DFT results

At the r2SCAN+rVV10 level, monoclinic Ca₂MnSbO₆ in P2₁/m (remark: not the ground state) shows a largest spin moment on one atom of 3.473 μB. At the r2SCAN meta-GGA level, LiMgFeO3 in C2 shows a largest spin moment on one atom of 3.995 μB. According to BEEF-vdW, Pb incorporated on the W sublattice (PbW) (site 2 of 2) in γ-tungsten trioxide (1 in 8) has a largest spin moment on one atom of 0.157 μB. According to HSE06 hybrid DFT, a neutral O interstitial defect (Oᵢ) in orthorhombic MnSn₄ in Fmmm (30-atom cell) (remark: doubtful: the result may have an error that comes from the set-up or the analysis) has a largest spin moment on one atom of 3.854 μB. At the r2SCAN+rVV10 level, the (112̄0) facet of trigonal SrCoAsO₆ in P312 (9.7 Å film) shows a largest spin moment on one atom of 1.233 μB. According to N12, BaLa2RuO6 in R-3 has a largest spin moment on one atom of 1.423 μB. According to PBEsol+U, a two-dimensional crystal of manganese disulfide has a largest spin moment on one atom of 3.605 μB. At the LAK level, cubic barium iron niobate in Fm3̄m (remark: not the ground state) shows a largest spin moment on one atom of 4.159 μB. According to HISS, the (110) surface of ZrMoO4 in I41/amd (8.8 Å film) has a largest spin moment on one atom of 1.464 μB. At the HISS level, H incorporated on the O sublattice (HO) in tetragonal strontium molybdate (6.25% H) (remark: doubtful: differences from other cells or methods may come from unequal k-meshes, smearings or other settings) shows a largest spin moment on one atom of 0.486 μB. According to MVS, Ag incorporated on the Cu sublattice (AgCu) in monoclinic Mg₅CuO₆ in C2/m (1 in 4) has a largest spin moment on one atom of 0.671 μB. According to HSE06 hybrid DFT, orthorhombic Ni₄ZnO₅ in Immm (remark: not the ground state) has a largest spin moment on one atom of 1.759 μB.